Simulation summary

Q: What does HSE06 give for InGa2O3N [Cc]?
A: The computed bandgap is 2.5 eV.

Q: What does r2SCAN give for NbGeSb [P4/nmm]?
A: The V/N is 19 Å3/atom.